Task: estimate the HSE result for silicon-doped tetragonal-phase Hf$_{0.25}$Zr$_{0.75}$O$_2$ (P42/nmc), doping level 3.12% of cation sites (stress-free, one quasi-random Zr24Hf7SiO64 cell) (remark: not checked against measurements).
Answer: shortest edge of the pseudocubic cell 5.063 Å, middle edge of the pseudocubic cell 5.063 Å and longest edge of the pseudocubic cell 5.197 Å

Q: What does r²SCAN give for wurtzite Al0.67Sc0.33N with Ca on 8.33% of the cation sites and Si on 8.33% of the cation sites (stress-free, one quasi-random Al24Sc16Si4Ca4N48 cell, uniform polarization reversal through the layered hexagonal structure) (remark: not checked against measurements)?
A: The switching barrier is 124.3 meV per formula unit, the energy of the reversed state relative to the start, with the dopants left in place is 6.4 meV per formula unit and the spontaneous polarization (half the charge switched along c) is 109.0 μC/cm².

Task: estimate the r²SCAN with semicore states result for a Ga atom (bonded to 4 O at 1.79 to 1.89 Å) (the higher in coupling of 2 such) in amorphous gallium-zinc oxide (5:1 Ga:Zn) (defect-free, quenched sample 6) (remark: such values missed their lab check; a learned potential made the glass).
Answer: quadrupole coupling C_Q of ⁷¹Ga -10.5 MHz

Q: What does B3LYP-D4/C-PCM with no outer waters give for [Ru(C$_3$H$_4$N$_2$)$_2$(H$_2$O)$_4$]²⁺(aq) (octahedral, singlet, ligand bound by 2 ring N, protonated at ring N ×2; ligand, in any protonation state: imidazole)?
A: The O-H bond length of the most positive H is 0.972 Å, the zero-point energy is 653.6 kJ/mol and the coordination number of Ru is 6.

Q: What does HSE06 on r²SCAN+rVV10 geometries give for 2H-stacked MoSe$_2$ (P63/mmc) in which phosphorus substitutes for 2.08% of the selenium atoms (impurity density 6.7×10²⁰ cm⁻³) (bulk layered crystal, periodic array of neutral dopants, at the undoped r2SCAN+rVV10 lattice, no spin-orbit coupling) (remark: not checked against measurements)?
A: The shift of the valence band edge on doping (aligned at the host's cores) is 0.197 eV, the spectral weight kept by the valence band edge is 85 %, the share of the valence band edge on P is 6.4 %, the shift of the conduction band edge on doping (aligned at the host's cores) is 0.036 eV, the spectral weight kept by the conduction band edge is 98 % and the share of the conduction band edge on P is 0.2 %.

Task: estimate the HSE06 on r²SCAN geometries result for an In atom (bonded to 6 O; to 5 O without the defect; 3.72 Å from the defect) at an O vacancy (charge +2; the missing O was bonded to 4 Zn; nearest metals Zn at 2.5 Å, Zn at 2.6 Å, Zn at 2.6 Å, Zn at 2.9 Å and Zn at 3.0 Å) in amorphous In-Ga-Zn-O (In:Ga:Zn = 5:1:6) (remark: such values missed their lab check, which had only other elements; a learned potential made the glass).
Answer: quadrupole coupling C_Q of ¹¹⁵In 293 MHz

Q: What does GGA-PBEsol give for Sn$_{\mathrm{i}}$ migration in zincblende InP (path: the lowest for long-range travel, charge 0) (remark: a rival form or path lies close; the same calculation in r2SCAN missed its lab check)?
A: The lowest principal value of the saddle's elastic dipole less the ground state's orientation average (positive if it expands the crystal) is -1.8 eV, the middle principal value of the saddle's elastic dipole less the ground state's orientation average (positive if it expands the crystal) is -0.8 eV and the highest principal value of the saddle's elastic dipole less the ground state's orientation average (positive if it expands the crystal) is 3.2 eV.

Task: estimate the HSE result for a Pt interstitial in tetragonal perovskite BaTiO$_3$ (remark: the perfect host is probably unstable at 0 K; a lower state may be missing; a further charge may be stable; a charge may not be stable; this method missed its lab check).
Answer: highest stable charge 4 e

Task: estimate the DD-RSH-CAM result for a Ba atom occupying a Ga lattice site in Ga$_7$AlAs$_8$ (F-43m) (an ordered alloy, on the 24g site with 4 As neighbours at a mean 2.46 Å) (remark: this method missed its lab check on levels).
Answer: emission width at 300 K (electron capture at charge 0) 0.31 eV

Task: estimate the r²SCAN ΔSCF on r²SCAN+rVV10 geometries result for an O atom (in C2H6AlO; bonded to H and Al; accepting an H bond from O) of the adsorbed product of the step O-AlEt2* + H2O → O-AlEt(OH)* + C2H6 (earlier: AlEt3 monomer binds at O-H and loses Et as C2H6) on amorphous InGaZnO4 with 6.9 OH per nm² (coverage 0.86 per nm²) (remark: its lab check passed, but had no case like this; one small patch, and a learned potential made the glass; the surface is metastable, as it has a lower form; the product may have lower forms).
Answer: core-level O 1s binding energy (from the vacuum level of the adsorbate-free surface, calibrated to one measured line) 535.66 eV, core-level O 1s binding-energy shift (relative to the substrate's own line) 1.11 eV, initial-state part of the O 1s shift (relative to the substrate's own line) -0.71 eV and final-state (screening) part of the O 1s shift (relative to the substrate's own line) 1.82 eV

Task: estimate the HSE result for C on B's site next to a vacancy of N in h-BN (P63/mmc) (at the measured lattice, charge +1, spin 1/2, about C2v symmetry, nucleus: N with 1 C at 1.32 Å and 2 B at 1.48 to 1.50 Å, 1.32 Å from the atom with the most spin, mean of 2 alike).
Answer: isotropic ¹⁴N hyperfine coupling a 11.6 MHz, axial ¹⁴N hyperfine coupling b (A∥ = a + 2b) 3.14 MHz, quadrupole coupling eQVzz/h of ¹⁴N 1.43 MHz, field-gradient asymmetry η 0.25, net spin on the atom (in its Voronoi cell) 0.019 electrons and net s spin on the atom (in its PAW sphere) 0.004 electrons

Q: What does rev-vdW-DF2 give for Pt(CO) adsorbed on Pt(111) (remark: this method missed its lab check)?
A: The formation energy (against Pt(s), CH4(g), H2O(g) and H2(g)) is 1.72 eV.

Task: estimate the PBEsol ΔSCF on r²SCAN geometries result for Hf on Ge's site next to Si on Ge's site in alpha-quartz GeO2 (P3121) (charge 0, atom: O with 1 Si at 1.61 Å and 1 Hf at 1.94 Å, 1.6 Å from the defect) (remark: such values missed their lab check).
Answer: core-level O 1s binding-energy shift (relative to the perfect crystal) -0.61 eV

Q: What does r²SCAN give for an Ag atom occupying a Zn lattice site next to a F atom occupying an O lattice site in wurtzite ZnO (in its lowest form at each charge) (remark: not checked against measurements)?
A: The lowest principal value of the elastic dipole (positive if it expands the crystal) (charge 0) is 9.5 eV, the middle principal value of the elastic dipole (positive if it expands the crystal) (charge 0) is 9.8 eV and the highest principal value of the elastic dipole (positive if it expands the crystal) (charge 0) is 9.9 eV.

Task: estimate the HSE06 on r²SCAN+rVV10 geometries result for layered hexagonal AlN co-doped with 8.33 cat% Mg and 8.33 cat% Si, held flat (clamped to the wurtzite phase's (0001) plane at -1% biaxial strain, one quasi-random Al40Mg4Si4N48 cell) (remark: not checked against measurements).
Answer: energy relative to the wurtzite film 495.3 meV per formula unit

Task: estimate the rev-vdW-DF2 result for the reaction Co(Me-amd)2(g) + 8 H2O(g) → Co(s) + 4 CO2(g) + 4 HCN(g) + 15 H2(g) (Me-amd: N,N'-dimethylacetamidinate) (remark: this method missed its lab check, putting depositions too far uphill).
Answer: electronic reaction energy 10.13 eV, reaction free energy with each gas at 1 bar (200 °C) -1.03 eV, reaction free energy with each gas at 1 bar (300 °C) -2.71 eV and reaction free energy with each gas at 1 bar (400 °C) -4.43 eV